Calculated properties

O vacancy with added F near the interface of amorphous Al2O3 on β-Ga2O3(-201), 1.1 Å into the β-Ga2O3 from interface 1
functional: HSE06
remark: one site in one model; not checked against measurements
binding energy (positive if bound) relative to interstitial F 4.5 Å into the β-Ga2O3 (Fermi level at the VBM of β-Ga2O3): 1.29 eV
binding energy (positive if bound) relative to interstitial F 4.5 Å into the β-Ga2O3 (Fermi level at mid-gap of β-Ga2O3): 4.99 eV
binding energy (positive if bound) relative to interstitial F 4.5 Å into the β-Ga2O3 (Fermi level at the CBM of β-Ga2O3): 1.36 eV